DFT results

LiBrO4·3H2O (#186) was studied in r²SCAN, where its NLO coefficient d_powder equals 0.79 pm/V, its largest nonlinear optical coefficient d with fundamental and second harmonic polarised in the same direction equals 0.92 pm/V and its Miller coefficient equals 0.257 pm/V.